{"formula": "α-Ga2O3", "sg": "R-3c", "case": "N on O's site, charge -1", "xc": "r2SCAN + T-matrix", "remark": "not checked against measurements; the defect's scattering is probably a little low; a charged defect's resonance can depend on the cell's size", "minimum resonant phonon-scattering frequency, sharp or broad, from the phase shifts δ(ω) [THz]": 4.2}